Computed values

r2SCAN meta-GGA gives VTiSi4 (F222) (-3% biaxial strain in the (001) plane) a maximum first-shell V–neighbour separation r_max of 2.649 Å and a lattice strain Δd/d_0 of the (001) planes of 1.015 %.
HSE06 hybrid DFT gives Co2Cu7 (P-31m) a mean atomic volume of 12.2 Å³ per atom.